Computed values

## monoclinic intermetallic PtGa [C2, #5]
DFT (PBEsol) results
remark: doubtful: the k-mesh, or the interpolation on it, may be too coarse
D(E) averaged from about 0.4 eV below to about 0.4 eV above E$_{F}$: 0.323 states/eV per atom

## Ti4CN3 [Cmmm], neutral C-on-N antisite (site 1 of 2), 32-atom cell
RPBE results
D(E) averaged from about 0.4 eV below to about 0.4 eV above E$_{F}$: 0.356 states/eV per atom

## trigonal intermetallic IrCu$_{2}$ [P$\bar{3}$m1, #164], under -1.5% of biaxial strain in the (0001) plane ({111} on the underlying cubic axes)
PW91 results
D(E) averaged from about 0.4 eV below to about 0.4 eV above E$_{F}$: 0.668 states/eV per atom

## D022 TiAl$_{3}$
revPBE results
D(E) averaged from about 0.4 eV below to about 0.4 eV above E$_{F}$: 0.442 states/eV per atom

## rhombohedral WSiC$_{2}$ [R3m, #160], neutral point defect V$_{\mathrm{C}}$ (3-fold site), 28-atom cell
DFT (PBEsol) results
D(E) averaged from about 0.4 eV below to about 0.4 eV above E$_{F}$: 0.333 states/eV per atom

## trigonal PtSeTe [P3m1, #156], neutral point defect Pt$_{\mathrm{Te}}$, 27-atom cell
DFT (PBEsol) results
D(E) averaged from about 0.4 eV below to about 0.4 eV above E$_{F}$: 0.339 states/eV per atom

## NiCo2S4 [I41/amd], Cu substituting for Ni, 1 in 4
revPBE results
D(E) averaged from about 0.4 eV below to about 0.4 eV above E$_{F}$: 0.517 states/eV per atom

## monoclinic PdTa$_{2}$S$_{4}$Se$_{2}$ [Cm, #8]
PBE+D3(BJ) results
D(E) averaged from about 0.4 eV below to about 0.4 eV above E$_{F}$: 0.179 states/eV per atom

## TaNbW2Se8 [Pmm2]
r2SCAN+D3(BJ) results
D(E) averaged from about 0.4 eV below to about 0.4 eV above E$_{F}$: 0.332 states/eV per atom

## BiAs7 [R3m]
DFT (PBEsol) results
remark: doubtful
D(E) averaged from about 0.4 eV below to about 0.4 eV above E$_{F}$: 0.163 states/eV per atom

## monoclinic platinum palladium silicide (Pt$_{3}$PdSi$_{4}$) [Pm, #6], point defect As$_{\mathrm{Si}}$ (site 1 of 4), 25% As
DFT (PBE) results
D(E) averaged from about 0.4 eV below to about 0.4 eV above E$_{F}$: 0.332 states/eV per atom

## cubic intermetallic Ta$_{7}$W [Im$\bar{3}$m, #229], neutral point defect Ta$_{\mathrm{W}}$, 32-atom cell
DFT (PBEsol) results
D(E) averaged from about 0.4 eV below to about 0.4 eV above E$_{F}$: 1.200 states/eV per atom

## orthorhombic tungsten iron boride (W$_{2}$FeB$_{2}$) [Immm, #71]
DFT (r2SCAN) results
D(E) averaged from about 0.4 eV below to about 0.4 eV above E$_{F}$: 0.547 states/eV per atom

## monoclinic hafnium zirconium nitride (HfZr$_{2}$N$_{3}$) [P2/m, #10], neutral point defect N$_{\mathrm{i}}$, 24-atom cell
r2SCAN+SOC results
D(E) averaged from about 0.4 eV below to about 0.4 eV above E$_{F}$: 0.255 states/eV per atom

## monoclinic Hf$_{2}$Ti$_{2}$CN [Pm, #6]
DFT-LDA results
D(E) averaged from about 0.4 eV below to about 0.4 eV above E$_{F}$: 0.583 states/eV per atom

## TiNbB2 [Amm2], neutral B interstitial, 28-atom cell
AM05 results
D(E) averaged from about 0.4 eV below to about 0.4 eV above E$_{F}$: 0.357 states/eV per atom

## Mg6HgSn [P4/mmm], neutral Sn vacancy, 32-atom cell
DFT (PBE) results
D(E) averaged from about 0.4 eV below to about 0.4 eV above E$_{F}$: 0.396 states/eV per atom

## C15 NbCr$_{2}$ [Fd$\bar{3}$m, #227], point defect Ti$_{\mathrm{Nb}}$, 1 in 8
DFT (PBEsol) results
D(E) averaged from about 0.4 eV below to about 0.4 eV above E$_{F}$: 0.947 states/eV per atom

## monoclinic Si$_{7}$C [C2/m, #12], neutral point defect V$_{\mathrm{Si}}$ (site 1 of 7), 32-atom cell
optB88-vdW results
D(E) averaged from about 0.4 eV below to about 0.4 eV above E$_{F}$: 0.139 states/eV per atom

## Ti4Ge2Ni3Si3 [C2]
DFT (PBEsol) results
D(E) averaged from about 0.4 eV below to about 0.4 eV above E$_{F}$: 0.776 states/eV per atom

## monoclinic ZrNb$_{2}$CN$_{2}$ [C2/m, #12], point defect Hf$_{\mathrm{Zr}}$, 1 in 5
DFT (r2SCAN) results
D(E) averaged from about 0.4 eV below to about 0.4 eV above E$_{F}$: 0.351 states/eV per atom

## fcc La [Fm-3m], neutral La vacancy, 36-atom cell
DFT (PBEsol) results
D(E) averaged from about 0.4 eV below to about 0.4 eV above E$_{F}$: 1.620 states/eV per atom

## orthorhombic hafnium zirconium nitride (Hf$_{5}$Zr$_{2}$N$_{7}$) [Immm, #71], point defect O$_{\mathrm{N}}$ (site 3 of 4), 7.14% O
DFT (PBEsol) results
D(E) averaged from about 0.4 eV below to about 0.4 eV above E$_{F}$: 0.293 states/eV per atom

## rhombohedral bismuth selenide (Bi$_{3}$Se$_{4}$) [R$\bar{3}$m, #166], point defect Sb$_{\mathrm{Bi}}$ (site 1 of 2), 1 in 12
PBE+D3 results
remark: doubtful
D(E) averaged from about 0.4 eV below to about 0.4 eV above E$_{F}$: 0.336 states/eV per atom